Calculated properties

| crystal | symmetry | case | method | density of states within about 0.4 eV of the Fermi energy [states/eV per atom] |
|---|---|---|---|---|
| ordered W0.75Mo0.25Te2 | Pm | - | DFT (PBE) | 0.303 |
| In4Ga3N3Sb4 | Cm | at 1.5 GPa | DFT (PBEsol) | 0.168 |